{"formula": "hexagonal calcium dihydride", "case": "starting from the Cmcm structure", "xc": "LDA", "formation energy from the elements [eV per atom]": -0.71, "expt.": "CaH2 (orthorhombic, Pnma): formation enthalpy = -186 kJ/mol"}
{"formula": "ordered HfPtSe3.5Te0.5", "sg": "#156", "case": "at 4 GPa", "xc": "rVV10", "average volume per atom [Å³/atom]": 22.8}
{"formula": "Sr2PdAg", "sg": "#123", "xc": "HISS", "average DOS within approximately ±0.2 eV of the Fermi level [states/eV per atom]": 0.372, "⟨vF⟩ [10⁵ m/s]": 7.397, "polycrystalline shear modulus in the Voigt-Reuss-Hill approximation [GPa]": 15.35, "isotropic Young's modulus in the Voigt–Reuss–Hill (VRH) scheme [GPa]": 39.73, "elastic stiffness coefficient c11 [GPa]": 58.21, "elastic stiffness coefficient c12 [GPa]": 20.56}
{"formula": "Hf2ZrS2Te3Se", "sg": "#8", "xc": "r²SCAN+D3(BJ)", "average DOS within approximately ±0.4 eV of the Fermi level [states/eV per atom]": 0.168, "Hf2ZrS2Se4–Hf2ZrS2Te4 mixing energy (C2/m endmembers as reference) [meV/atom]": 1.509}
{"formula": "ordered Mg0.4Cd0.4Zn0.2Te", "sg": "#119", "xc": "PET-MAD-S 1.6 (machine-learned potential)", "elastic stiffness coefficient c44 [GPa]": 19.90, "νH": 0.332, "vL (polycrystal) [km s⁻¹]": 3.429, "isotropic aggregate VS [km s⁻¹]": 1.719, "Debye temperature ΘD from the average sound velocity [K]": 178.7}
{"formula": "AlAgCu2", "sg": "#99", "xc": "MACE-MPA-0 (machine-learned potential)", "lowest zone-center optical phonon frequency (negative if imaginary) [cm⁻¹]": 103.5}
{"formula": "ScNiCuZn", "sg": "F-43m", "xc": "r²SCAN", "average DOS within approximately ±0.2 eV of the Fermi level [states/eV per atom]": 0.545, "⟨vF⟩ [10⁵ m/s]": 5.587, "orientationally averaged unscreened plasma frequency [eV]": 5.859, "ρ0λ averaged over transport directions [10⁻¹⁶ Ω m²]": 8.519}
{"formula": "full-Heusler TiRu2Sn", "xc": "LDA", "average volume per atom [Å³/atom]": 14.8}
{"formula": "TiAu2Cu", "sg": "#123", "xc": "HSE06", "average volume per atom [Å³/atom]": 15.9}
{"formula": "cristobalite-type PNO", "sg": "#24", "case": "+1% equibiaxial strain in (010)", "xc": "PET-MAD-S 1.6 (machine-learned potential)", "strain energy [meV/atom]": 1.633, "average in-plane normal stress (+ tensile, − compressive) [GPa]": 1.976}
{"formula": "SbNTe", "sg": "#14", "xc": "HSE06+D3(BJ)", "remark": "without LO-TO splitting", "top zone-centre optical mode [cm⁻¹]": 2458}
{"formula": "NbCo2Cu", "sg": "#225", "case": "in the unit cell of NbCo2Al", "xc": "optB88-vdW", "average DOS within approximately ±0.2 eV of the Fermi level [states/eV per atom]": 0.458, "⟨vF⟩ [10⁵ m/s]": 3.178, "largest local magnetic moment (spin contribution) [μB]": 0.000}
{"formula": "LiNbO3-type ZnSnO3", "sg": "R3c", "xc": "r²SCAN", "lowest zone-center optical phonon frequency (negative if imaginary) [cm⁻¹]": 109.8, "average lattice thermal conductivity at room temperature [W/m-K]": 8.262, "κ_lat ⊥ c at room temperature [W/m-K]": 7.924, "lattice contribution to the c-axis thermal conductivity at room temperature [W/m-K]": 8.937, "average lattice thermal conductivity of the isotopically pure crystal at room temperature [W/m-K]": 8.372}
{"formula": "PS2", "sg": "#5", "xc": "r²SCAN+D4", "average volume per atom [Å³/atom]": 23.3}
{"formula": "SrB2ZrS3O3", "sg": "#1", "xc": "HSE06", "remark": "doubtful", "reciprocal of the direction-averaged inverse hole effective mass [m0]": 3.242}
{"formula": "RhIn2", "sg": "P4/mmm", "xc": "N12-SX", "calculated Eg [eV]": 0.00}